Calculated properties

Formula; Space group; Method; Remark; Energy of mixing from TaNb3B4 and TaNb3C4 in the Cm structure [meV/atom]
TaNb3B2C2; Cm; SCAN; doubtful: it includes the strain energy of another functional's geometry; 375.9
TaNb3BC3; Cm; HSE06; doubtful: the cell and its end members may not have kept one structure; 513.7